Simulation summary

Cd3Zn5S4Se4 (P3m1), at 2 GPa | r2SCAN meta-GGA | direction-averaged hole mass m_h (harmonic mean) 0.439 m0
LaAuSbBi (Pmm2), -2% uniaxial strain along [001] | PET-OMAD-S (machine-learned potential) | atomic volume 26.0 Å3/atom
IrCo3Ni2 (Amm2) | DFT-LDA | net spin moment 1.05 Bohr magnetons per atom
C2H2Cl4 (P21/c) | HSE06+BSE | electron–hole binding energy of the lowest direct excitonic state 2.252 eV | energy of the lowest optically active exciton 4.610 eV | refractive index at λ = 589 nm from the Bethe–Salpeter equation 1.832
ZrGeO4 (Cm) | LAK | electron band mass 0.58 m0
C14H16Cl2N2O6 (P-1), at 0.5 GPa | r2SCAN+rVV10 | calculated minimum vertical band gap 1.633 eV
LaYAl2O6 (Pmma), Pmma order with 67% unlike pairs | r2SCAN meta-GGA | E_form -3.66 eV/atom
Mo4Te7Se (Cm), -1.2% biaxial strain in the (100) plane | DFT-LDA (remark: doubtful) | direction-averaged hole mass m_h (harmonic mean) 2.096 m0
Ag2Sb2SeS5 (Cm) | r2SCAN meta-GGA | smallest first-neighbour distance of silver 2.562 angstrom | longest Ag–neighbour distance in the first coordination sphere 2.745 angstrom
Cs3AgH4 (Imm2) | DFT-LDA | calculated VBM–CBM gap 1.97 eV
SrPtP6 (C2/m) | WC | atomic volume 20.8 Å3/atom
Zr4TaN4 (I4/m), +3% biaxial strain in the (001) plane | r2SCAN meta-GGA | atomic volume 13.6 Å3/atom
ScRu2Co (P4/mmm) | DFT-LDA | atomic volume 13.3 Å3/atom
Sc2Ti2O7 (Fd-3m), at 8 GPa | HSE06 hybrid DFT | cell parameter a 9.674 angstrom | ρ 4.367 g cm⁻³ | mean NN distance 1.960 angstrom | smallest first-neighbour distance of scandium 2.095 angstrom | longest Sc–neighbour distance in the first coordination sphere 2.321 angstrom | volume strain ε_V -3.450 %
Au4Ag2Cd3 (C2/m), -1.6% biaxial strain in the (010) plane | r2SCAN meta-GGA | atomic volume 18.5 Å3/atom
BaIr2Ga5 (Immm), +4.5% shear strain between [001] and [100] | r2SCAN meta-GGA | D(E) averaged from about 0.2 eV below to about 0.2 eV above E_F 0.395 states/eV per atom | strain energy E_s 3.371 meV per atom | shearing stress (τ) 1.177 GPa